AlCaPdSi₂ (space group I4̄m2, tetragonal), arsenic dopant on a silicon site (AsSi), 1 of 18 replaced | PBEsol | substitution energy: 0.2 eV
PbSnS2 (space group P-1), Sb substituting for Sn, 1 in 8 | MACE-MPA-0 (machine-learned potential) | substitution energy: 0.7 eV
rock salt scandium monosulphide, rhenium dopant on a scandium site (ReSc), 1 of 16 replaced | TPSS (remark: doubtful: it includes the strain energy of another functional's geometry) | substitution energy: 5.3 eV
Nb3Au (space group Pm-3n), Sc substituting for Au, 1 in 8 | PET-MAD-S 1.6 (machine-learned potential) | substitution energy: 0.9 eV